Simulation summary

Tm-doped polar orthorhombic ZrO2 (Pca2₁) with Tm on 6.25% of cation sites and charge-compensating vacancies on 1.56% of O sites, cell relaxed to zero stress, single Zr30Tm2O63 SQS, all units switched together through Pbcm, oxygen penetrating the cation planes; HSE06 on r2SCAN+rVV10 geometries (remark: 4f levels left out); calculated VBM–CBM gap (at the transition state) 4.58 eV
polar orthorhombic (Pca21) Hf0.5Zr0.5O2 with Y on 12.5% of the cation sites and W on 6.25% of the cation sites, stress-free, one quasi-random Hf13Zr13Y4W2O64 cell, uniform polarization reversal with oxygen crossing the cation planes, through Pbcm; HSE06 on r2SCAN+rVV10 geometries; calculated VBM–CBM gap (at the transition state) 3.57 eV
La,Sc-codoped polar orthorhombic (Pca2_1) ZrO2 with La on 6.25% and Sc on 6.25% of the cation sites and compensating vacancies on 3.12% of the O sites, σ = 0, one Zr28La2Sc2O62 SQS supercell, coherent polarization reversal with polar/spacer layer exchange; HSE06 on r2SCAN+rVV10 geometries (remark: a more distorted form of the stress-free polar phase is lower; includes an atom's hop to another site); calculated VBM–CBM gap (at the transition state) 5.32 eV
Na-Sc codoped zincblende ZnO with 25% and 25% of the cations replaced, respectively, 0 GPa, Zn24Na12Sc12O48 quasirandom supercell, single configuration; HSE06 on r2SCAN+rVV10 geometries (remark: this method missed its lab check); calculated VBM–CBM gap (counting any defect levels) 2.51 eV